Calculated properties

[DFT-PBE] MgScAlS4 [I-4]: D_calc = 2.18 g/cm³, cohesive energy (E_coh) = 4.41 eV per atom
[DFT-r2SCAN] Ta2ReCo [Fm-3m], non-spin-polarized: D_calc = 16.53 g/cm³, cohesive energy (E_coh) = 7.21 eV per atom, electronic density of states at the Fermi level N(E_F) = 1.32 per eV per atom
[DFT-r2SCAN] Cd2Mn3CrO8 [R-3] (remark: the magnetic order is undecided): magnetic moment = 0.5 μB per atom
[r2SCAN+rVV10] ThHfBr8 [C2]: D_calc = 5.35 g/cm³, cohesive energy (E_coh) = 4.20 eV per atom
[r2SCAN+U] V2F7 [C2/c]: D_calc = 3.02 g/cm³, energy above the convex hull of competing phases = 7 meV/atom
[r2SCAN+U] Sr3MnAsF5 [P4/nmm]: maximum magnetic moment on an individual atom = 4.21 μ_B, μ_0M_s = 0.00 T, energetic preference for ferromagnetism over the lowest-lying alternative ordering = -350 meV per magnetic atom
[DFT-r2SCAN] RbYbPt5 [P4/mmm]: maximum magnetic moment on an individual atom = 0.68 μ_B, μ_0M_s = 0.06 T, magnitude of the spin polarisation P at the Fermi energy = 42 %, energetic preference for ferromagnetism over the lowest-lying alternative ordering = 3 meV per magnetic atom
[DFT-PBE] MnFeGe [P-3m1]: average volume per atom = 12 Å³ per atom
[r2SCAN+rVV10] AuCl3 (auric chloride) [P21/c]: magnetic moment = 0.0 μB per atom
[DFT-r2SCAN] KScP2O7 (potassium scandium pyrophosphate) [P312]: magnetic moment = 0.0 μB per atom
[DFT-HSE06] TlI (thallium monoiodide) [P63/mmc]: calculated smallest direct gap = 2.67 eV; vs experimental value: TlI (Cmcm): band gap = 2.79 eV
[DFT-PBEsol] Na5EuO4 [P-42m]: ΔE(f → empty bands) in the Hubbard-I limit = 7.8 eV